Simulation summary

Within DFT (r2SCAN), Co1 Hf1 In1 [Cmcm] is found to have a DOS(E_F) (with SOC) of 0.39 per eV per atom.